DFT results

rhombohedral Sc₂F₃Br₃ (space group R3), nanosheet, 1L by DFT-LDA (remark: doubtful) -> electron affinity (EA) 3.70 eV
monoclinic TaNbO₅ (space group P2₁/m), (010)-oriented surface, 9.6 Å slab by DFT (PBEsol) -> electron affinity (EA) 4.12 eV